Calculated properties

Q: What does r2SCAN meta-GGA give for an In atom (neighbours O at 2.11, 2.13, 2.19, 2.24 and 2.32 Å; nearest metal Zn at 3.11 Å; 4.28 Å from the defect) at an O vacancy (charge +1; the missing O was bonded to 1 In, 1 Ga and 1 Zn; nearest metals Ga at 1.7 Å, Zn at 2.1 Å, In at 2.4 Å, Zn at 3.0 Å and Ga at 3.5 Å) in amorphous InGaZnO4 (a-InGaZnO4) (remark: a learned potential made the glass; this form is never the stable one in HSE06)?
A: The s-channel spin population in the atom's projector augmented-wave sphere is 0.002 electrons, the p-orbital spin population in the atom's PAW sphere is 0.000 electrons and the d-orbital spin population in the atom's PAW sphere is 0.000 electrons.